Simulation summary

[DFT (PBE)] Li4C2PN3 (Amm2), (110) surface, 4.0 Å film: calculated smallest direct gap = 3.306 eV
[MACE-MPA-0+D3(BJ) (machine-learned potential)] Cl1 Cu1 Ga1 P1 (I212121, no. 24): energy of formation = -0.4 eV/atom
[DFT (PBE)] (11-20)-oriented theta-tantalum(III) nitride surface (P-6m2, no. 187), 7.4 Å film: surface energy = 3.1 J/m2
[DFT (PBEsol)] B20 NiSi (P213), (001) surface, 8.9 Å film: mean distance to the nearest neighbour = 2.310 Å, distance between the film's outermost nuclei = 7.634 Å, shortest distance between two atoms = 2.256 Å
[r2SCAN meta-GGA] Co4 Nb1 Ti1 (F-43m, no. 216), neutral vacancy on the Nb sublattice (VNb), 24-atom cell, from the pure elements (remark: doubtful: it includes the strain energy of another functional's geometry): defect formation energy = 2.0 eV
[PBE+D3(BJ)] AsI3 (arsenous iodide) (P-31m, no. 162), 2D form, 4 layers: electron affinity = 4.1 eV
[MACE-MPA-0 (machine-learned potential)] BaSi (Cmcm), (001) surface, 8.3 Å film: surface energy = 0.5 J/m2
[DFT (PBE)] Hf1 O4 S4 Ti1 Zr2 (C2, no. 5) (remark: doubtful: it includes the strain energy of another functional's geometry): energy of formation = -2.2 eV/atom
[DFT (PBEsol)] (110)-oriented NaCl-type sodium iodide surface, 6.8 Å film: electron affinity = 2.4 eV; vs experiment: NaI (Fm-3m): electron affinity = 1.5 eV
[DFT (PBE)] Ba1 Fe2 O6 Ti1 (R3, no. 146), Sb on the Ti site (SbTi), 1 in 4: substitution energy = 5.0 eV
[r2SCAN meta-GGA] Ca1 Pt1 Si3 (I4mm, no. 107), Ba on the Ca site (BaCa), 1 in 5: substitution energy = 0.4 eV
[DFT (PBE)] Fe (elemental iron), (001)-cut slab, about 9 Å thick, with Cu for the outermost Fe: mean distance to the nearest neighbour = 2.460 Å, height between the outermost atoms = 7.686 Å, distance from a replaced site to the nearest atom of the rest of the film = 2.563 Å
[DFT-LDA] ZrGeTe (P4/nmm), Br substituting for Te, 1 in 8: substitution energy = -0.4 eV
[SevenNet-l3i5 (machine-learned potential)] As4 Hf1 Mg2 Si1 (I-4, no. 82): shear modulus (Hill average) = 12.30 GPa, Young's modulus (Hill average) = 34.23 GPa, highest zone-centre vibration of the computed cell = 343.3 cm⁻¹, energy of mixing from MgSiAs2 and MgHfAs2 in the I-42d structure = 20.39 meV/atom, Poisson's ratio (Hill average) = 0.392, longitudinal speed of sound in a polycrystal = 3.968 km/s
[DFT (PBE)] ordered Zr0.5Ti0.5H (Pm, no. 6): lattice constant a = 5.722 Å, lattice constant b = 3.124 Å, lattice constant c = 7.819 Å, density = 5.049 g/cm³, mean distance to the nearest neighbour = 1.924 Å, β of the conventional cell = 95.14 °
[MACE-MPA-0 (machine-learned potential)] (100)-oriented ordered Sc0.5Al0.5N surface (C2/m, no. 12), 6.6 Å film: surface energy = 1.1 J/m2
[r²SCAN+rVV10] (100)-oriented Pb4 Se5 Sn1 surface (I4/mmm, no. 139), 4.3 Å film: electron affinity = 3.3 eV
[DFT-LDA] CaZn4Cu (Cmmm): density of states within about 0.4 eV of the Fermi level = 0.374 states/eV per atom
[r²SCAN+SOC] Hf1 N4 Ti2 Zr1 (I-4m2, no. 119), neutral N self-interstitial (N_{i}), 32-atom cell, from the pure elements (remark: doubtful: it includes the strain energy of another functional's geometry): defect formation energy = 2.8 eV
[DFT (PBEsol)] Sc2AlBP4 (Cm): highest zone-centre vibration of the computed cell = 561.6 cm⁻¹
[DFT (PBEsol)] (0001)-oriented C40 tantalum digermanide surface, 6.7 Å film: work function = 4.4 eV
[PBE+D3(BJ)] S7 Se1 Ta1 W2 Zr1 (Pm, no. 6): volume = 19 Å³/atom
[MACE-MPA-0 (machine-learned potential)] Hf1 O6 Ta2 (I4/mmm, no. 139): energy of formation = -2.9 eV/atom
[r2SCAN meta-GGA] Co6 Ta1 W1 (P-6m2, no. 187): density of states within about 0.4 eV of the Fermi level = 0.809 states/eV per atom
[r2SCAN meta-GGA] h-zirconium ruthenium phosphide, As on the P site (AsP) (next to 3 Ru and 6 Zr), 11.1% As: density of states within about 0.4 eV of the Fermi level = 0.480 states/eV per atom
[DFT (PBE)] TiSiO4 (titanium orthosilicate) (F-43m, no. 216), Al on the Si site (AlSi), 12.5% Al: lattice constant a = 7.987 Å, mean distance from the doped site to its 4 nearest neighbours = 1.748 Å, change in volume per atom = 1.383 %
[r2SCAN meta-GGA] C1 N1 Ta1 Ti1 (R3m, no. 160), F on the C site (FC), 1 in 7: substitution energy = -1.2 eV
[PBE0@PBE] LiBiCl2Br2 (Cmmm): calculated band gap = 4.2 eV
[HSE06 hybrid DFT] O8 S2 V1 (R3, no. 146), F on the O site (F_{O}) (site 8 of 8), 1 in 24 (remark: doubtful): calculated widest gap near the Fermi level = 1.701 eV
[PBE+D3(BJ)] SnSe2 (stannic selenide), neutral vacancy on the Se sublattice (VSe) in a sheet, 36-atom cell: work function = 4.9 eV
[HSEsol] (11-20)-oriented Ge1 S6 Sr1 Te1 surface (P312, no. 149), 9.5 Å film (remark: doubtful: the cells may differ in a second way, such as a distortion that only some of them made, so their differences needn't come from the stated change): work function = 5.9 eV
[r2SCAN meta-GGA] Pt1 S4 Ta1, 2D form (remark: doubtful: the cell and its end members may not have kept one structure): energy of mixing from TaS2 and PtS2 as such sheets = 115.6 meV/atom